First-principles data

When a neutral B interstitial in LaRhNiSnAs in P4/nmm (30-atom cell) is calculated with HSE12, the electronic DOS in a window of about ±0.4 eV centered on the Fermi energy is 0.367 states/eV per atom.

We ran SCAN on Y2Ir3Zn in #166 and found that its electronic DOS in a window of about ±0.4 eV centered on the Fermi energy is 0.718 states/eV per atom.

We ran MS1 on a neutral Ta vacancy in Ta2WSi2 in P4/mbm (30-atom cell) and found that its electronic DOS in a window of about ±0.4 eV centered on the Fermi energy is 0.488 states/eV per atom.

When a neutral vacant tungsten site in TaWS4 in #187 (24-atom supercell) is calculated with optB88-vdW, the electronic DOS in a window of about ±0.4 eV centered on the Fermi energy is 0.661 states/eV per atom.